Computed values

r²SCAN run on yttrium nickel thallium germanide (Y₂Ni₃TlGe₄) in P4̄m2, no. 115 finished: mean atomic volume = 17.4 Å^3/atom
r2SCAN+D3(BJ) run on ordered Sn₀.₈Ge₀.₂Se₂ in C2/m, no. 12 finished: mean atomic volume = 25.7 Å^3/atom